Simulation summary

r2SCAN gives tetragonal Hf3Si5 [I4_1/amd, #141] a V/N of 16.4 Å³ per atom.
r2SCAN gives monoclinic Ga4Ge3 [C2/c, #15] a V/N of 21.3 Å³ per atom.